Q: What does PBEsol give for a neutral Lu monovacancy (site 2 of 2) in cubic lutetium(III) oxide (cell size N<sub>atoms</sub> = 40)?
A: The average displacement of first-nearest-neighbor atoms away from the defect site is 0.304 Å and the max. displacement of host atoms is 0.318 Å.

Task: estimate the PBEsol result for a neutral La monovacancy in orthorhombic Ga2 La1 in Cmmm, #65 (24-atom supercell at -2.4% (11-20) epitaxial strain).
Answer: average displacement of first-nearest-neighbor atoms away from the defect site -0.050 Å and max. displacement of host atoms 0.384 Å

Q: What does PBE give for a neutral As-on-B antisite in cubic As4 B1 Ga3 in P-43m, #215 (cell size N<sub>atoms</sub> = 32)?
A: The average displacement of first-nearest-neighbor atoms away from the defect site is 0.432 Å and the max. displacement of host atoms is 0.432 Å.

Q: What does PBE give for a neutral O monovacancy (site 2 of 2) in tetragonal ordered Hf<sub>0.5</sub>Zr<sub>0.5</sub>SiO<sub>4</sub> in I-4m2, #119 (cell size N<sub>atoms</sub> = 36)?
A: The average displacement of first-nearest-neighbor atoms away from the defect site is -0.210 Å and the max. displacement of host atoms is 0.216 Å.

Q: What does r2SCAN give for a neutral Sn-on-Ge antisite (site 6 of 6) in rhombohedral ordered Sn<sub>0.1</sub>Ge<sub>0.6</sub>Si<sub>0.3</sub> in R3m, #160 (cell size N<sub>atoms</sub> = 30)?
A: The average displacement of first-nearest-neighbor atoms away from the defect site is 0.131 Å and the max. displacement of host atoms is 0.171 Å.

Task: estimate the r2SCAN result for a neutral Ga monovacancy in tetragonal Ga2 In1 P3 in I-4m2, #119 (cell size N<sub>atoms</sub> = 30).
Answer: average displacement of first-nearest-neighbor atoms away from the defect site -0.121 Å and max. displacement of host atoms 0.192 Å

Q: What does PBEsol give for a neutral Ta-on-W antisite in YTaW4 in F-43m (24-atom cell)?
A: The average displacement of first-nearest-neighbor atoms away from the defect site is 0.020 Å and the max. displacement of host atoms is 0.023 Å.

Q: What does r2SCAN give for a neutral Cl-on-Br antisite in Mg4AsBr3Cl2 in P31m (30-atom cell)?
A: The average displacement of first-nearest-neighbor atoms away from the defect site is -0.082 Å and the max. displacement of host atoms is 0.131 Å.

Q: What does PBE give for a neutral Ru monovacancy in tetragonal Al2 Ni1 Ru1 in P4/mmm, #123 (cell size N<sub>atoms</sub> = 32)?
A: The average displacement of first-nearest-neighbor atoms away from the defect site is -0.022 Å and the max. displacement of host atoms is 0.048 Å.

Q: What does PBEsol give for a neutral In monovacancy (site 3 of 4) in monoclinic ordered In<sub>0.8</sub>Al<sub>0.2</sub>As<sub>0.4</sub>Sb<sub>0.6</sub> in Cm, #8 (cell size N<sub>atoms</sub> = 30)?
A: The average displacement of first-nearest-neighbor atoms away from the defect site is -0.556 Å and the max. displacement of host atoms is 0.612 Å.

Q: What does PBEsol give for a neutral Te-on-Pt antisite in trigonal Pt1 Se1 Te1 in P3m1, #156 (cell size N<sub>atoms</sub> = 27)?
A: The average displacement of first-nearest-neighbor atoms away from the defect site is 0.250 Å and the max. displacement of host atoms is 0.310 Å.

Task: estimate the PBEsol result for a neutral In vacancy (site 1 of 2) in In2AlGaS6 in R3 (30-atom cell).
Answer: average displacement of first-nearest-neighbor atoms away from the defect site -0.145 Å and max. displacement of host atoms 0.974 Å

Q: What does PBE give for a neutral Al-on-Ga antisite in rhombohedral ordered Ga<sub>0.5</sub>Al<sub>0.5</sub>P in R3m, #160 (cell size N<sub>atoms</sub> = 28)?
A: The average displacement of first-nearest-neighbor atoms away from the defect site is -0.005 Å and the max. displacement of host atoms is 0.006 Å.

Task: estimate the r2SCAN result for a neutral Ti monovacancy in trigonal C1 Hf2 N2 Ti1 in P3m1, #156 (cell size N<sub>atoms</sub> = 24).
Answer: average displacement of first-nearest-neighbor atoms away from the defect site 0.093 Å and max. displacement of host atoms 0.114 Å

Task: estimate the PBEsol result for a neutral Cu vacancy (16-fold site) in ZrCu5 in F-43m (24-atom cell).
Answer: average displacement of first-nearest-neighbor atoms away from the defect site 0.004 Å and max. displacement of host atoms 0.025 Å

Q: What does PBE give for a neutral Sr monovacancy in monoclinic Mn2 O4 Sr1 in C2/c, #15 (cell size N<sub>atoms</sub> = 28)?
A: The average displacement of first-nearest-neighbor atoms away from the defect site is 0.225 Å and the max. displacement of host atoms is 0.670 Å.

Task: estimate the PBEsol result for a neutral Cd-on-Rh antisite in tetragonal Cd2 Rh1 in P4/mmm, #123 (24-atom supercell at -0.8% (001) epitaxial strain).
Answer: average displacement of first-nearest-neighbor atoms away from the defect site 0.051 Å and max. displacement of host atoms 0.072 Å

Q: What does PBEsol give for a neutral O monovacancy (next to 2 Nb and 1 W) in monoclinic Hf1 Nb1 O8 W2 in P2/m, #10 (cell size N<sub>atoms</sub> = 24)?
A: The average displacement of first-nearest-neighbor atoms away from the defect site is -0.338 Å and the max. displacement of host atoms is 0.510 Å.

Q: What does PBE give for a neutral Ca-on-Cs antisite in cubic perovskite cesium calcium fluoride in Pm-3m, #221 (cell size N<sub>atoms</sub> = 35)?
A: The average displacement of first-nearest-neighbor atoms away from the defect site is -0.004 Å and the max. displacement of host atoms is 0.542 Å.

Task: estimate the PBE result for a neutral Ni monovacancy (9-fold site) in hexagonal Al5 Ni2 in P6<sub>3</sub>/mmc, #194 (cell size N<sub>atoms</sub> = 28).
Answer: average displacement of first-nearest-neighbor atoms away from the defect site -0.046 Å and max. displacement of host atoms 0.145 Å

Q: What does PBE give for a neutral Sn-on-Te antisite in CdSnSeTe in R3m (28-atom cell)?
A: The average displacement of first-nearest-neighbor atoms away from the defect site is -0.053 Å and the max. displacement of host atoms is 0.289 Å.

Q: What does PBEsol give for a neutral Ca vacancy in Ca2NI in R-3m (28-atom cell)?
A: The average displacement of first-nearest-neighbor atoms away from the defect site is 0.257 Å and the max. displacement of host atoms is 0.258 Å.

Q: What does PBE+D3(BJ) give for a neutral Ga vacancy (site 1 of 2) in γ-GaSe in R3m (28-atom cell)?
A: The average displacement of first-nearest-neighbor atoms away from the defect site is -0.359 Å and the max. displacement of host atoms is 1.224 Å.

Task: estimate the LDA result for a neutral Ga vacancy (site 1 of 3) in InGaN2 in P3m1 (36-atom cell).
Answer: average displacement of first-nearest-neighbor atoms away from the defect site 0.324 Å and max. displacement of host atoms 0.411 Å

Q: What does PBEsol give for a neutral Se monovacancy (site 2 of 3) in trigonal ordered ZnS<sub>0.5</sub>Se<sub>0.5</sub> in P3m1, #156 (cell size N<sub>atoms</sub> = 36)?
A: The average displacement of first-nearest-neighbor atoms away from the defect site is -0.330 Å and the max. displacement of host atoms is 0.501 Å.

Q: What does LDA give for a neutral Pd-on-As antisite in cubic palladium diarsenide in Pa-3, #205 (cell size N<sub>atoms</sub> = 24)?
A: The average displacement of first-nearest-neighbor atoms away from the defect site is -0.009 Å and the max. displacement of host atoms is 0.370 Å.

Q: What does PBE give for a neutral In monovacancy (site 3 of 3) in trigonal ordered In<sub>0.5</sub>Al<sub>0.5</sub>N in P3m1, #156 (cell size N<sub>atoms</sub> = 36)?
A: The average displacement of first-nearest-neighbor atoms away from the defect site is 0.103 Å and the max. displacement of host atoms is 0.230 Å.

Task: estimate the PBEsol result for a neutral O monovacancy (next to 2 Nb) in tetragonal Ba2 Nb1 O6 Ti1 in P4/mmm, #123 (cell size N<sub>atoms</sub> = 30).
Answer: average displacement of first-nearest-neighbor atoms away from the defect site 0.035 Å and max. displacement of host atoms 0.053 Å

Task: estimate the r2SCAN result for a neutral N monovacancy (next to 2 Ge and 1 Sn) in hexagonal ordered Sn<sub>1.5</sub>Ge<sub>1.5</sub>N<sub>4</sub> in P-6, #174 (cell size N<sub>atoms</sub> = 28).
Answer: average displacement of first-nearest-neighbor atoms away from the defect site -0.130 Å and max. displacement of host atoms 0.422 Å

Q: What does PBE give for a neutral Ge vacancy (site 6 of 11) in Ge11C in P3m1 (36-atom cell)?
A: The average displacement of first-nearest-neighbor atoms away from the defect site is 0.505 Å and the max. displacement of host atoms is 0.854 Å.

Q: What does PBEsol give for a neutral Ge-on-Sn antisite in tetragonal ordered Sn<sub>0.5</sub>Ge<sub>1.5</sub>Pb in I-4m2, #119 (cell size N<sub>atoms</sub> = 30)?
A: The average displacement of first-nearest-neighbor atoms away from the defect site is -0.147 Å and the max. displacement of host atoms is 0.148 Å.

Q: What does PBEsol give for a neutral Mg-on-Zn antisite in MgZnO2 in R-3m (52-atom cell)?
A: The average displacement of first-nearest-neighbor atoms away from the defect site is -0.021 Å and the max. displacement of host atoms is 0.022 Å.